crystal	space group	system	theory	result
TeZn	-	Sc at the Zn position, 1 in 16	r²SCAN	unit-cell edge length a 6.153 Å; average distance from the impurity site to the 4 nearest atoms 2.825 Å; ΔV_atom/V_atom 1.909 %
Ag2NiZn5(100) surface	I4/mmm, #139	4.0 Å film	GGA-PBEsol	mean density of states in a window of roughly ±0.2 eV centred on EF 0.422 states/eV per atom
Sr2CaCu3O6	C2/m	-	GAM	mean density of states in a window of roughly ±0.4 eV centred on EF 0.291 states/eV per atom; ΔE_mix vs. P4/mmm SrCuO2 and P4/mmm CaCuO2 7.639 meV/atom
Nb2TaW3	P4/mmm, #123	-	optB88-vdW	mean density of states in a window of roughly ±0.2 eV centred on EF 0.649 states/eV per atom
As3Ga5InP3	Pmm2, #25	Si at the As position (site 1 of 2), 1 in 6	r2SCAN+D3(BJ)-ATM	ΔE_sub 1.70 eV
CGe3Sn2	Cm, #8	-	r²SCAN	atomic volume 22.2 Å^3/atom
KLiO	Cmce	(110) surface, 12.8 Å film	r²SCAN	surface formation energy 0.52 J m-2
WVS2Te2	P-6m2	In substituting for V, 1 in 4	rev-vdW-DF2	ΔE_sub 2.87 eV
CaPtSb	Pnma, #62	Bi at the Sb position, 1 in 8	PET-OMat-S (machine-learned potential)	ΔE_sub 0.65 eV
AlGa2Pt2(10-10) surface	P-3m1, #164	11.0 Å film	HSE12	work function φ 4.84 eV
BrIO2Y2	P4mm, #99	two-dimensional (2D) nanosheet, 1 layer	rVV10	harmonic mean of the directional hole effective masses 0.502 m_e
Sc3Hf2Ti3N8	C2/m	-	SevenNet-0 (machine-learned potential)	Voigt–Reuss–Hill shear modulus 113.7 GPa; Young's modulus E in the Hill approximation 296.9 GPa; largest normal-mode wavenumber at the simulation cell's Brillouin-zone center 606.1 cm⁻¹; ΔE_mix vs. R-3m Sc3Hf5N8 and R-3m Sc3Ti5N8 -3.599 meV/atom; Poisson's ratio νH in the Hill approximation 0.306; isotropic aggregate VP 7.545 km s⁻¹